Within PBEsol, the tetragonal ruthenium oxide (110) surface [#141] (4.0 Å slab) is found to have a density of states N(E) averaged over approximately EF ± 0.2 eV of 1.316 states/eV per atom.
the monoclinic TiWNi4 (100) surface [#12] (3.9 Å slab) was studied in PBE, where its electron work function equals 4.8 eV.
Within vdW-DF, the (111) surface of L12 Fe3Ni [Pm-3m] (8.0 Å film) is found to have a density of states N(E) averaged over approximately EF ± 0.2 eV of 1.143 states/eV per atom, a spin polarization ratio near the Fermi energy of -51.63 % and a maximum site-projected spin moment of 2.713 μ_B.
Within HSE06+D3(BJ), the (110) surface of zinc-blende InAs [F-43m] (10.9 Å film) is found to have an ionization potential (IP) of 5.2 eV. Measurements on it find an ionisation energy of 5.31 eV (single crystal, (110) face, 2.5e+15 carriers per cm³, 300 K, photoelectric emission).
Within r2SCAN, trigonal TiSnSi2O8 [#156] is found to have a calculated VBM–CBM gap of 4.2 eV.
Within AM05, the orthorhombic ordered In0.5Ga0.5As0.5P0.5 (010) surface [#26] (14.3 Å slab) (remark: doubtful: it includes the strain energy of another functional's geometry) is found to have a surface formation energy of 0.5 J/m^2.
the orthorhombic IrSbS (100) surface [#31] (7.7 Å slab) was studied in LDA, where its surface formation energy equals 1.7 J/m^2.
Within HSE03, rhombohedral ordered AlP0.5As0.5 [#160] is found to have a calculated VBM–CBM gap of 1.9 eV.
Within PBE, cubic SrCaOsH6 [#216] is found to have a ΔHf of -0.6 eV/atom.
Within MACE-MPA-0 (machine-learned potential), the (10-10) surface of MnBi [P63/mmc] (3.7 Å film) is found to have a surface formation energy of 0.6 J/m^2.
Within PBEsol, the trigonal BaNa2S2 (11-20) surface [#164] (11.4 Å slab) is found to have an ionization potential (IP) of 4.4 eV.
the fluorite-type cobalt disilicide (110) surface [#225] (7.5 Å slab) was studied in PBE, where its electron work function equals 5.0 eV. In experiments on CoSi2 (Fm-3m), the work function is 4.62 eV (polycrystal).
Within PBE, a neutral In interstitial in In2BAs3 [P3m1] (under +3% of biaxial strain in the (0001) plane (on the ordered crystal's own axes), 24-atom cell, from the pure elements) is found to have an E_f of 1.0 eV.
Within PBE+D3(BJ), Cl on the S site (Cl_S) in wurtzite cadmium(II) sulfide [#186] (1 out of 18) (remark: doubtful: it includes the strain energy of another functional's geometry) is found to have an energy of substitution of 0.6 eV.
Sb on the Se site (Sb_Se) (next to 3 Ga) in trigonal ordered In0.75Ga0.25Te0.5Se0.5 [#156] (1 out of 8) was studied in HSE06 (remark: doubtful), where its M_tot per cell equals 0.500 μ_B and its maximum site-projected spin moment equals 0.099 μ_B.
A free-standing 2D crystal of matlockite-type bismuthyl chloride (1-layer) was studied in HSE06@PBE, where its calculated Eg^dir equals 4.712 eV. In the lab, bulk BiOCl (P4/nmm) shows a smallest direct gap of 3.5 eV (298 K, optical absorption).